We ran r²SCAN on PrBiHf2O7 (space group Ima2) (remark: 4f moments left out) and found that its magnetic moment is 0.0 Bohr magnetons per atom.
When NiVO2 (space group P21/m) (double counting: following, bands: r2scan, kelvin: 600) is calculated with r²SCAN+DMFT at 600 K, the relative change in ρ at one-tenth of the assumed scattering rate is 18 % and the paramagnetic DMFT electronic thermal conductivity at 600 K is 5.0 W/m·K.
When CuAgB₂Se₄ (space group P222₁, orthorhombic) is calculated with Boltzmann equation in r²SCAN, the wave-like tunneling fraction of the lattice thermal conductivity at room temperature from the Boltzmann transport equation with r2SCAN is 26.53 %, the highest-to-lowest directional ratio of lattice thermal conductivity κ_l at room temperature obtained by solving the BTE with r2SCAN force constants is 1.45, the r2SCAN BTE phonon thermal conductivity κ_ph in the direction of poorest heat conduction at room temperature is 1.01 W/m·K, the average phonon linewidth-to-frequency ratio at room temperature from the Boltzmann transport equation with r2SCAN is 2.77 % and the directionally averaged lattice thermal conductivity κ_L at room temperature from the r2SCAN phonon BTE is 1.21 W/m·K.
When Cd₄Cu₅Mg (space group P4/m, tetragonal) is calculated with r²SCAN, for the best-conducting or the mean polarisation, the lowest plasmon energy (best-conducting or mean polarization) is 10.46 eV.
We ran r²SCAN+U on Mn₃Pb₂Ba₂O₁₀ (space group Cmce, orthorhombic) and found that its volume per atom is 14 Å³/atom.
We ran HSE on ZnCd₂BeAs₈ (space group C222, orthorhombic) and found that its calculated band-gap energy is 1.4 eV.
When HfBa₂Si₂O₈ (space group P4bm, tetragonal) is calculated with r²SCAN, the ρ is 5.37 g/cm3, the energy above the lowest-energy combination of other phases is 29 meV/atom and the E_coh per atom is 6.61 eV atom⁻¹.
We ran HSE on SnY₂S₄ (space group R-3m, rhombohedral) and found that its calculated band-gap energy is 2.0 eV.
When the (041) surface of ZnBeP2ON4 (space group Cmc21) is calculated with r²SCAN (remark: may be polar), the surface formation energy is 1.8 J/m^2.
We ran r²SCAN, for the best-conducting or the mean polarisation on Bi₆Nd₁₄O₁₅ (space group P-4m2, tetragonal) and found that its lowest plasmon energy (best-conducting or mean polarization) is 2.08 eV.
When V₂TiCrRbO₈ (space group P-1, triclinic) is calculated with r²SCAN+U (remark: without scattering by spins), the a-axis lattice thermal conductivity κ_lat at room temperature (r2SCAN+U, phonon BTE) is 3.24 W/m·K, the b-axis lattice thermal conductivity κ_l at room temperature from Boltzmann transport theory at the r²SCAN+U level is 8.54 W/m·K, the κ_ph ∥ c (300 K, BTE, r2SCAN with Hubbard U) is 3.67 W/m·K, the largest principal value of the r2SCAN+U BTE lattice thermal conductivity tensor at room temperature is 8.55 W/m·K and the orientation-averaged κ_ph at room temperature with all elements monoisotopic (Boltzmann transport, r2SCAN with a Hubbard U correction) is 5.04 W/m·K.
When LaMoO4 (space group C2/c) is calculated with Boltzmann equation in r²SCAN+U, the relative contribution of phonon coherences to the lattice thermal conductivity at room temperature (BTE, r2SCAN+U) is 12.70 % and the mean fractional linewidth ⟨Γ/ω⟩ at room temperature from the r2SCAN+U phonon Boltzmann equation is 3.43 %.